Calculated properties

r²SCAN run on Sr4N2HBr [R-3m] finished: lattice constant a = 3.873 Å, lattice constant c = 40.90 Å, density = 4.307 g/cm³, mean distance to the nearest neighbour = 2.719 Å
GGA-PBEsol run on Ta2Nb3WC6 [P3m1, no. 156] finished: volume = 11 Å³ per atom
GGA-PBEsol run on Al3BP4 [P-4m2] finished: elastic constant C33 = 178.2 GPa, elastic constant C44 = 65.10 GPa, Poisson's ratio (Hill average) = 0.268, Vickers hardness (empirical estimate) = 8.176 GPa, longitudinal speed of sound in a polycrystal = 8.302 km/s, transverse speed of sound in a polycrystal = 4.673 km/s
r²SCAN run on TiSnS2Te2 [C2, no. 5] (remark: without LO-TO splitting) finished: highest zone-center phonon frequency = 438 cm⁻¹